According to SevenNet-l3i5 (machine-learned potential), BS (P6_3mc, No. 186) (remark: doubtful: it includes the strain energy of another functional's geometry) has a ΔE (vs. R-3m phase) of 923.3 meV per atom.
At the WC level, the Ta-Co compound TaCo3 (I4/mmm, No. 139) (remark: doubtful: it includes the strain energy of another functional's geometry) shows a ΔE (vs. R-3m phase) of 56.86 meV per atom.
At the PET-OMat-S (machine-learned potential) level, the nickel telluride NiTe2 (P6_3/mmc, No. 194) (remark: doubtful: it includes the strain energy of another functional's geometry) shows a ΔE (vs. R-3m phase) of 90.02 meV per atom.
At the PBEsol+SOC level, the Fe-Ni compound Fe3Ni (Cmmm, No. 65) (remark: doubtful: it includes the strain energy of another functional's geometry) shows a ΔE (vs. R-3m phase) of -4.60 meV per atom.
According to TM, the tantalum sulfide TaS2 (Pa-3, No. 205) (remark: doubtful: it includes the strain energy of another functional's geometry) has a ΔE (vs. R-3m phase) of 449.2 meV per atom.
At the PET-OMAD-S (machine-learned potential) level, the sodium bismuth sulfide NaBiS2 (R-3m, No. 166) (started as P-3m1) shows a ΔE (vs. R-3m phase) of 0.00 meV per atom.
According to OFR2, the lead molybdenum fluoride PbMoF6 (I4/m, No. 87) (remark: doubtful: it includes the strain energy of another functional's geometry) has a ΔE (vs. R-3m phase) of 17.05 meV per atom.
According to LDA, ordered Mg0.5Cd0.5Cl (P6_3/mmc, No. 194) (remark: doubtful: it includes the strain energy of another functional's geometry) has a ΔE (vs. R-3m phase) of 0.17 meV per atom.
According to r²SCAN, the manganese telluride MnTe2 (P-3m1, No. 164) (remark: doubtful: it includes the strain energy of another functional's geometry) has a ΔE (vs. R-3m phase) of -4.17 meV per atom.
At the WC level, the La-Y compound LaY4 (Cmmm, No. 65) (remark: doubtful: it includes the strain energy of another functional's geometry) shows a ΔE (vs. R-3m phase) of 15.06 meV per atom.
At the CAM-B3LYP level, the sodium oxide Na2O (P6_3mc, No. 186) (remark: doubtful: it includes the strain energy of another functional's geometry) shows a ΔE (vs. R-3m phase) of -2024 meV per atom.
At the RPA@r²SCAN level, MgHf2N (R3m) shows a ΔE (vs. R-3m phase) of 8.72 meV per atom.